With SevenNet-l3i5 (machine-learned potential), we obtain for tetragonal Nb2LaKSe6 in P4/mmm (remark: without LO-TO splitting) a highest optical phonon frequency at Γ of 247 cm^-1. Calculations on tetragonal Bi2Ba3O6 in I4/mmm with MACE-MPA-0 (machine-learned potential) (remark: without LO-TO splitting) yield a highest optical phonon frequency at Γ of 538 cm^-1. Calculations on monoclinic SrSO3 in P2_1/m with SevenNet-0 (machine-learned potential) (remark: without LO-TO splitting) yield a highest optical phonon frequency at Γ of 909 cm^-1. With PET-OMat-S (machine-learned potential), we obtain for trigonal Nb4TaZrN6 in P3m1 (remark: without LO-TO splitting) a highest optical phonon frequency at Γ of 543 cm^-1.